## FeTiTaO6 (iron titanium tantalum oxide) in P42nm, tetragonal
r2SCAN+U results
density: 6.44 g/cm³
energy above competing phases: 15 meV/atom